Formula  Symmetry  Case  Functional  Result
(001)-oriented monoclinic Ru₂Si surface  C2/m, #12  thickness t = 21.7 Å  WC  DOS within ~0.2 eV of E_F 0.706 states/eV per atom
PtNb  -  (100) film, thickness ~9 Å, Ta replacing the outermost Nb atoms  PBEsol  DOS within ~0.2 eV of E_F 1.017 states/eV per atom
rhombohedral Ir₃Ru  R3̄m, #166  -  rMS-RPBEl  DOS within ~0.2 eV of E_F 0.898 states/eV per atom; average Fermi velocity 6.580 10⁵ m/s
tetragonal CuNiCoTi  P4mm, #99  -  mBEEF  DOS within ~0.2 eV of E_F 0.327 states/eV per atom; average Fermi velocity 3.910 10⁵ m/s; spin polarization ratio near the Fermi energy 5.08 %; largest single-site spin moment (m_max) 1.221 μB
CaRuBN  P4/nmm  (100) surface, 3.6 Å film  v2-sregTM  DOS within ~0.2 eV of E_F 1.184 states/eV per atom
TiTa2Ge6  C222  -  SOGGA  DOS within ~0.2 eV of E_F 0.293 states/eV per atom
monoclinic Cu₄Y₃Si₂  C2/m, #12  -  PBEsol  DOS within ~0.2 eV of E_F 0.432 states/eV per atom
cubic SnTa  P2₁3, #198  -  PBEsol  DOS within ~0.2 eV of E_F 0.370 states/eV per atom